First-principles data

With MACE-MPA-0 (machine-learned potential), we obtain for the Mg-Tl-In-Ga compound Mg<sub>3</sub>TlInGa<sub>3</sub> (space group No. 5) a V/N of 22.0 Å^3/atom.
With LDA, we obtain for GeSSe (space group No. 25) (remark: doubtful: it relaxed to a cell whose proportions differ from the given one's by over 8%) a V/N of 22.4 Å^3/atom.
With HSE06, we obtain for the Ba-Ca-Ir-Zn compound BaCaIrZn<sub>6</sub> (space group No. 156) a V/N of 20.6 Å^3/atom.
Calculations on AgCdGaTeSe2 (space group Cc) with PET-OMat-S (machine-learned potential) yield a V/N of 29.1 Å^3/atom.
With r2SCAN, we obtain for LiCaMgSiN3 (space group C2/m) a V/N of 11.6 Å^3/atom.
With r2SCAN, we obtain for the Ti-Mn-Cu compound Ti<sub>5</sub>Mn<sub>4</sub>Cu (space group No. 123) (remark: doubtful) a V/N of 13.8 Å^3/atom.
Calculations on the Ti-Co-Ru-Al compound Ti<sub>3</sub>Co<sub>2</sub>Ru<sub>2</sub>Al (space group No. 12) with PBEsol yield a V/N of 13.2 Å^3/atom.
With r2SCAN, we obtain for the Sc-Hf-Ir-Co compound ScHfIrCo (space group No. 216) a V/N of 16.5 Å^3/atom.
Calculations on HfZrO4 (space group P4/nbm) with MACE-MPA-0 (machine-learned potential) yield a V/N of 11.3 Å^3/atom.
Calculations on the copper zinc arsenide CuZnAs (space group No. 164) with PET-MAD-S 1.6 (machine-learned potential) yield a V/N of 17.0 Å^3/atom.
Calculations on Zr8CuNiGa2 (space group P422) with MS-B86bl yield a V/N of 19.5 Å^3/atom.
With r2SCAN, we obtain for the Fe-Ni-Cu compound FeNiCu<sub>2</sub> (space group No. 99) a V/N of 11.4 Å^3/atom.
With PBEsol, we obtain for the hafnium palladium phosphide HfPd<sub>2</sub>P<sub>2</sub> (space group No. 164) a V/N of 16.1 Å^3/atom.
With SevenNet-0 (machine-learned potential), we obtain for Sr<sub>2</sub>Pb<sub>2</sub>Sb<sub>2</sub>O (space group No. 107) a V/N of 29.7 Å^3/atom.
With PBEsol, we obtain for ordered PbSe<sub>0.5</sub>Te<sub>0.5</sub> (space group No. 31) a V/N of 31.1 Å^3/atom.
With PET-OMat-S (machine-learned potential), we obtain for the Mg-Au-Bi compound Mg<sub>6</sub>AuBi<sub>2</sub> (space group No. 189) a V/N of 24.0 Å^3/atom.